DFT results

compound; case; functional; remark; result
amorphous SiO2 with 4.1 OH per nm²; "etch step (*O)Si(OH)3 + H3PO4(g) → *OH + Si(OH)3(OPO(OH)2)(g) (H3PO4 breaking the last Si-O back bond; once the site has reacted with 2 H2O), at the Si that starts bonded to O at 1.61, O at 1.61, O at 1.63 and O at 1.65 Å, whose 1.63 Å bond breaks, 1.45 nm² cell"; HSE06-D3(BJ)//r2SCAN+rVV10 with a CCSD(T) cluster correction; "not checked against measurements; one patch of a glass that a learned potential made; one site of one small amorphous model; the surface is metastable, as it has a lower form"; "adsorption energy E_ads before reaction (negative = exothermic) -1.55 eV; overall reaction energy (isolated reactants to isolated products) 0.47 eV; energy of reaction from infinitely separated reactants to surface-bound products prior to desorption -0.75 eV; desorption energy of the gas-phase product 1.22 eV"
Si(100)-(2×1), with one NH2 and one H on each dimer, and every NH2 on the same side of the row; etch step (*Si)2(*SiH)Si(NH2) + HF(g) → (*Si)2SiF(NH2) + *SiH2 (HF breaking the Si-Si dimer bond), 1.18 nm² cell; HSE06-D3(BJ)//r2SCAN+rVV10 with a ωB97M-V cluster correction; not checked against measurements; "adsorption energy E_ads before reaction (negative = exothermic) -0.69 eV; product energy minus the sum of the isolated reactant energies -1.63 eV"